Calculated properties

the decomposition of *Br2 to 2 *Br over tetragonal WSi2(112) with silicon termination was studied in rev-vdW-DF2 (remark: this method missed its lab check; no saddle, as the path falls straight to the products; a reactant or product has no intact minimum), where its barrier along the proposed path, relative to the gas-phase reactant equals -2.48 eV.
Within rev-vdW-DF2, the reaction Al(CH3)3* → Al(CH3)2* + CH3* on Al/Ni-terminated NiAl(110) precovered with 8.5 CO per nm² (0.94 nm² cell) (remark: this method missed its lab check on clean surfaces' barriers; the barrier may be far too high, as the top wasn't joined to the reactant; any barrier to entering the layer is left out; no saddle, as the path falls straight to the products) is found to have a barrier along the proposed path, relative to the gas-phase reactant of -0.10 eV.
the loss of one Cl atom from adsorbed Zn(C2H5)Cl to the Rh(111) surface, leaving Zn(C2H5)* and Cl* was studied in r²SCAN+rVV10//rev-vdW-DF2 (remark: the same calculation in rev-vdW-DF2 missed its lab check; no saddle, as the path falls straight to the products; the slab's lower magnetic state isn't used; a reactant or product has no intact minimum), where its barrier along the proposed path, relative to the gas-phase reactant equals -2.14 eV.
Within optB88-vdW//rev-vdW-DF2, the dissociation step *Al(CH3)3 → *Al(CH3)2 + *CH3 on the (0001) facet of Co (remark: the same calculation in rev-vdW-DF2 missed its lab check; it probably has a faster way to split; no saddle, as the path falls straight to the products; a reactant or product has no intact minimum) is found to have a barrier along the proposed path, relative to the gas-phase reactant of -1.26 eV.
surface dissociation of adsorbed O2 to 2 adsorbed O atoms on the silicon-terminated (10-12) facet of TaSi2 was studied in optB88-vdW//rev-vdW-DF2 (remark: the same calculation in rev-vdW-DF2 missed its lab check; it probably has a faster way to split; no saddle, as the path falls straight to the products; a reactant or product has no intact minimum), where its barrier along the proposed path, relative to the gas-phase reactant equals -2.98 eV.
the decomposition of SiBrCl3* into SiCl3* and Br* over Si/Ti-terminated TiSi2(131) in the C54 phase (lattice constants ordered a < b < c) was studied in RPBE//rev-vdW-DF2 (remark: no saddle was found on the path; the top lies below the separated reactants or products), where its barrier along the proposed path, relative to the gas-phase reactant equals 0.12 eV.
the reaction AlH3(N(CH3)3)* → AlH2(N(CH3)3)* + H* on Ir(111) precovered with 11.6 Al per nm² (1.03 nm² cell) was studied in RPBE//rev-vdW-DF2 (remark: the surface itself rearranges; the search may have missed a lower arrangement of the layer; no saddle, as the path falls straight to the products; the top lies below the separated reactants or products), where its barrier along the proposed path, relative to the gas-phase reactant equals -0.59 eV.
the loss of one Cl atom from adsorbed Zn(C2H5)Cl to the Ni(111) surface, leaving Zn(C2H5)* and Cl* was studied in optB88-vdW//rev-vdW-DF2 (remark: the same calculation in rev-vdW-DF2 missed its lab check; no saddle, as the path falls straight to the products; a reactant or product has no intact minimum), where its barrier along the proposed path, relative to the gas-phase reactant equals -1.73 eV.